DFT-r2SCAN run on Al at the Σ9 (114)[1-10] symmetric tilt grain boundary in bcc Mo, 1.19 solute atoms per nm² (remark: this method missed its lab check) finished: segregation energy from its most stable site in bulk Mo (negative if bound) (most stable site) = -0.46 eV